| compound | symmetry | case | method | remark | result |
|---|---|---|---|---|---|
| triclinic Ca3Au8Si3 | P-1, triclinic | point defect V_Si^× (5-fold site), 28-atom supercell, referenced to the pure elements | r²SCAN | doubtful: it includes the strain energy of another functional's geometry | defect formation energy 0.6 eV |
| orthorhombic Ag2SnTe3 (100) surface | Cmc21, orthorhombic | 13.5 Å thick layer | HISS | - | calculated lowest direct band-gap energy E_dir 1.390 eV |
| trigonal Cs2PbF6 (11-20) surface | P-3m1, trigonal | 12.8 Å thick layer | HSE | - | mean NN distance 2.276 angstrom; film thickness (nucleus to nucleus) 12.28 angstrom; separation of the closest pair of atoms 2.030 angstrom |
| rhombohedral KYTe2 | R-3m, rhombohedral | - | HSE | - | calculated largest gap near EF 2.027 eV; calculated highest occupied to lowest unoccupied eigenvalue gap 2.027 eV |
| VS2N3Br2 | P-1 | neutral S-on-N antisite (site 2 of 3), 32-atom cell | HSE06+D3(BJ) | doubtful: differences from other cells or methods may come from unequal k-meshes, smearings or other settings | maximum spin magnetic moment on a single atom 1.061 μB |
| rhombohedral Sc4PdZnAl2 | R-3m, rhombohedral | point defect Zn_Sc^× (next to 4 Al, 3 Pd and 1 Zn), 32-atom host supercell | r²SCAN | - | average outward relaxation of the first-neighbor shell around the defect -0.061 angstrom; max. displacement of host atoms 0.344 angstrom |
| Ti2MnPt2PdAl2 | P-4m2 | neutral Pt-on-Pd antisite, 32-atom cell, from the pure elements | PET-OMAD-S (machine-learned potential) | - | defect formation energy -0.3 eV |
| orthorhombic Mo3B4 | Immm, orthorhombic | - | rev-vdW-DF2 | - | electronic density of states near the Fermi level (within about 0.4 eV) 0.415 states/eV per atom |
| rhombohedral Mg4NiAu2 (10-10) surface | R-3m, rhombohedral | 3.9 Å thick layer | HSEsol | doubtful: it includes the strain energy of another functional's geometry | surface energy γ 1.1 J m-2 |
| monoclinic Ir2Sn3 (100) surface | C2/c, monoclinic | 9.9 Å thick layer | BLYP | - | vacuum work function 3.8 eV |
| monoclinic K2HSBr (010) surface | P21/m, monoclinic | 12.0 Å thick layer | HSE12s | - | calculated lowest direct band-gap energy E_dir 4.074 eV |
| tetragonal Ba2Cd (110) surface | I4/mmm, tetragonal | 14.8 Å thick layer | r²SCAN | - | vacuum work function 2.5 eV |